{"compound": "the reaction Al(C2H5)2(EtCp)* → Al(C2H5)2* + (EtCp)* on Al-terminated NiAl(100)", "method": "rev-vdW-DF2", "d(Al–C) at the transition state for the bond being cleaved [Å]": 2.47, "magnitude of the imaginary frequency at the transition state in the rigid-slab approximation [1/cm]": 310, "transition-state net Bader charge of the adsorbate [e]": -2.88, "zero-point energy correction to the forward activation energy [eV]": -0.02}